DFT results

## interstitial H atom near the interface of Al2SiO5 with GaN(0001), 2.5 Å into the amorphous Al2SiO5 from interface 1, the Ga face, (0001), of GaN against Al2SiO5, bonded to 1 O at charge +1, bonded to 1 Al + 1 Si at charge -1, Fermi level at the VBM of GaN, against H2 molecules
DFT (r2SCAN) results
remark: one site in one model; not checked against measurements
formation energy (charge +1): -1.99 eV
formation energy (charge 0): 2.50 eV

## HCOO on Cl-precovered Rh(211) (5.6 Cl/nm²), supercell area of 1.07 nm²
r2SCAN+rVV10//rev-vdW-DF2 results
remark: the same calculation in rev-vdW-DF2 missed its lab check on clean surfaces; the slab's lower magnetic state isn't used
formation energy (against H2O(g), CH4(g) and H2(g)): 1.65 eV
change in adsorption energy from the clean surface (positive if weaker): 0.88 eV

## CH3O on CO-precovered Ru(10-15) (8.9 CO/nm²), supercell area of 1.35 nm²
rev-vdW-DF2 results
remark: this method missed its lab check on clean surfaces; the layer rearranges into a higher form than its reference, and a lower one may exist; the search may have missed a lower arrangement of the layer
formation energy (against CH4(g), H2O(g) and H2(g)): 0.23 eV
change in adsorption energy from the clean surface (positive if weaker): 0.26 eV

## SiH2I on the Ni/Si-terminated (111) surface of NiSi at an initial CH2CHCH2 coverage of 1.7 nm⁻², supercell area of 1.16 nm²
optB88-vdW//rev-vdW-DF2 results
remark: the same calculation in rev-vdW-DF2 missed its lab check on clean surfaces
formation energy (against SiH4(g), HI(g) and H2(g)): -1.89 eV
change in adsorption energy from the clean surface (positive if weaker): -0.01 eV

## a Ge vacancy near the interface of HfO2 on Ge(001), 3.2 Å into the Ge from interface 1, the upper (001) face of Ge against HfO2, at a site bonded to 4 Ge, Fermi level at the VBM of Ge, against Ge
HISS results
remark: one site in one model; includes a wider rearrangement of the stack; not converged with the cell's size; not checked against measurements
formation energy (charge -1): 2.52 eV

## CH3C(CH2)(CH3)N on B-precovered Mo(110) (23.2 B/nm²), supercell area of 1.12 nm²
rev-vdW-DF2 results
remark: this method missed its lab check on clean surfaces
formation energy (against CH4(g), NH3(g) and H2(g)): 1.52 eV
change in adsorption energy from the clean surface (positive if weaker): 0.40 eV

## CH3CH(CH2)CH3 on the (101) face of Al/Cu-terminated θ-CuAl2
optB88-vdW//rev-vdW-DF2 results
remark: the same calculation in rev-vdW-DF2 missed its lab check
formation energy (against CH4(g) and H2(g)): 1.95 eV

## interstitial O in amorphous In-Ga-Zn oxide (In:Ga:Zn = 2:1:3), at a site where it rests at charge 0 as a peroxide ion, with O bonded to Zn at 1.95 Å, Zn at 2.13 Å, In at 2.24 Å, and O bonded to Zn at 2.02 Å, Ga at 2.16 Å, Zn at 2.47 Å, Fermi level at the conduction band minimum, against ½O2
HISS results
remark: a learned potential made the glass; not checked against measurements, and a related check on crystals missed; one site in one model
formation energy (charge -2): -1.72 eV

## O vacancy in amorphous In-Ga-Sn-Zn oxide (In:Ga:Sn:Zn = 2:1:1:2), site-averaged, E_F at the CBM, relative to ½O2
DFT (r2SCAN) results
remark: a learned potential made the glass; not checked against measurements
formation energy (charge +2): 2.58 eV

## N-doped amorphous In-Zn-O (one N_O, In:Zn = 1:2), average of 3 sites where the defect anion has 2 In and 2 Zn neighbors, Fermi level at the CBM, relative to ½N2 and ½O2
hybrid DFT (HSE06) results
remark: a learned potential made the glass; not checked against measurements, and a related check on crystals missed; a single hole may be bound too weakly
formation energy (charge 0): 4.67 eV

## Zn on Hf's site near the interface of amorphous HfO2 on amorphous InGa3Zn2O8, 2.5 Å into the amorphous HfO2 from interface 2, at a site bonded to 6 O, Fermi level at the VBM of amorphous InGa3Zn2O8, against hcp Zn and hcp Hf
DFT (r2SCAN) results
remark: one site in one model; includes a wider rearrangement of the stack; not checked against measurements
formation energy (charge +3): 7.57 eV
formation energy (charge +2): 7.73 eV
formation energy (charge +1): 8.40 eV

## oxygen vacancy (V_O) close to the interface between amorphous HfO2 and amorphous Al2O3, 5.0 Å deep in a-Al2O3 from interface 1, bonded to 3 Al, for E_F at the valence band edge of a-HfO2 and O2 molecules as the reservoir
DFT (r2SCAN) results
remark: one site in one model; not converged with the cell's size; not checked against measurements
formation energy (charge 0): 7.05 eV

## surface-bound Ni(CH3N(CH3)CH2C(CH3)O) on Ni2Al3 (10-11), Al-terminated
r2SCAN+rVV10//rev-vdW-DF2 results
remark: the same calculation in rev-vdW-DF2 missed its lab check
formation energy (against Ni(s), CH4(g), H2O(g), NH3(g) and H2(g)): 3.12 eV

## Cu replacing Ga near the interface of an amorphous Al2O3 layer on amorphous InGa3Zn2O8, 0.4 Å into the amorphous InGa3Zn2O8 from interface 1, at a site bonded to 4 O, Fermi level at the VBM of amorphous InGa3Zn2O8, against fcc Cu and α-Ga
hybrid DFT (HSE06) results
remark: one site in one model; a hybrid's energy for a metal is a doubtful reference; not checked against measurements
formation energy (charge 0): 4.63 eV
formation energy (charge -1): 5.91 eV

## CH2 adsorbed on a silicon-terminated CoSi2(111) slab precovered with 5.4 nitrogen atoms per nm², supercell area of 1.12 nm²
RPBE//rev-vdW-DF2 results
remark: the same calculation in rev-vdW-DF2 missed its lab check on clean surfaces; the surface itself rearranges; the layer rearranges into a lower form than its reference; may include a further rebuilding of the surface; the layer is metastable
formation energy (against CH4(g) and H2(g)): 1.20 eV
change in adsorption energy from the clean surface (positive if weaker): 0.02 eV

## Cu(CH3CH(CH3)NC(CH2)NCH(CH3)CH3) adsorbed on Al/Cu-terminated η2-CuAl(001) (axes b < c < a)
r2SCAN+rVV10//rev-vdW-DF2 results
remark: the same calculation in rev-vdW-DF2 missed its lab check
formation energy (against Cu(s), CH4(g), NH3(g) and H2(g)): 6.61 eV